At the r2SCAN+U+rVV10 level, NaTi2Cl6 (C2/m) shows a density of 2.63 g/cm³. At the DFT-r2SCAN level, Ru2SiP (Pmn21) shows a density of 8.17 g/cm³, an E_compound − E_competing phases of -12 meV atom⁻¹, a cohesive energy of the solid of 5.82 eV atom⁻¹ and a density of states at the Fermi energy of 0.31 per eV per atom. At the r2SCAN+rVV10 level, Rb2NiPtCl6 (rubidium nickel platinum chloride) (Fm-3m, #225) shows a density of 4.56 g/cm³ and a cohesive energy of the solid of 3.44 eV atom⁻¹. According to DFT-r2SCAN, CeFe2CP (Cmcm, #63) has a density of 7.09 g/cm³, an E_compound − E_competing phases of 144 meV atom⁻¹, a cohesive energy of the solid of 5.42 eV atom⁻¹ and a density of states at the Fermi energy of 0.96 per eV per atom. At the r2SCAN+rVV10 level, CuNiS4 (copper nickel sulfide) (P2_1/c, #14) shows a density of 4.49 g/cm³, an E_compound − E_competing phases of 0 meV atom⁻¹, a cohesive energy of the solid of 3.89 eV atom⁻¹ and a density of states at the Fermi energy of 0.29 per eV per atom. At the r2SCAN+D4 level, P3O2F11 (P1, #1) (no spin) shows a density of 2.48 g/cm³. At the r2SCAN+U level, BaCo2O4 (barium cobalt oxide) (C2, #5) shows a density of 4.79 g/cm³. At the DFT-r2SCAN level, the W-Ni-Ir compound WNiIr2 (Pmma, #51) shows a density of 19.16 g/cm³, a cohesive energy of the solid of 6.97 eV atom⁻¹ and a density of states at the Fermi energy of 0.46 per eV per atom. According to DFT-r2SCAN, LiLa2AsO6 (C2/m, #12) has a density of 6.63 g/cm³ and a cohesive energy of the solid of 5.78 eV atom⁻¹. According to DFT-r2SCAN, Fe3Bi (Pm-3m) has a density of 10.17 g/cm³, an E_compound − E_competing phases of 386 meV atom⁻¹, a cohesive energy of the solid of 3.68 eV atom⁻¹ and a density of states at the Fermi energy of 0.38 per eV per atom. According to DFT-r2SCAN, fluorite-type HoH2 has a density of 8.17 g/cm³, an E_compound − E_competing phases of -27 meV atom⁻¹ and a density of states at the Fermi energy of 0.20 per eV per atom. When it is measured, the density is 8.04 g/cm³ (fluorite). According to DFT-r2SCAN, LaY2Ge6 (P-4m2) has a density of 6.26 g/cm³, an E_compound − E_competing phases of 49 meV atom⁻¹, a cohesive energy of the solid of 4.60 eV atom⁻¹ and a density of states at the Fermi energy of 0.38 per eV per atom. According to r2SCAN+rVV10, Rb2Pb(OH)6 (R-3, #148) has a density of 4.65 g/cm³, an E_compound − E_competing phases of -24 meV atom⁻¹ and a cohesive energy of the solid of 3.69 eV atom⁻¹. According to DFT-r2SCAN, ScB3C (Cmmm) has a density of 3.01 g/cm³, a cohesive energy of the solid of 6.43 eV atom⁻¹ and a density of states at the Fermi energy of 0.21 per eV per atom. At the DFT-r2SCAN level, the Ni-Zn-Ga compound Ni2ZnGa (Fm-3m, #225) (no spin) shows a density of 8.94 g/cm³, a cohesive energy of the solid of 3.74 eV atom⁻¹ and a density of states at the Fermi energy of 0.50 per eV per atom. According to r2SCAN+rVV10, Rb8Pd3Sb8 (rubidium palladium antimonide) (C2/m, #12) has a density of 4.76 g/cm³, an E_compound − E_competing phases of 41 meV atom⁻¹, a cohesive energy of the solid of 2.76 eV atom⁻¹ and a density of states at the Fermi energy of 0.10 per eV per atom.